Simulation summary

Ge(100)-(2×1), with one H on each dimer atom, etch step (*Ge)2(*GeH)Ge• + CH3F(g) → (*Ge)2(*GeH)GeF + CH3(g) (the dangling bond taking F from CH3F), 1.28 nm² cell by r2SCAN+rVV10 => bond length d_Ge–F in the product for the bond formed in the reaction 1.77 Å